- TiWTe3Se, freestanding sheet: r2SCAN meta-GGA (remark: doubtful: it includes the strain energy of another functional's geometry) ΔE_mix vs. isostructural 2D WTiTe4 and 2D WTiSe4 -18.16 meV per atom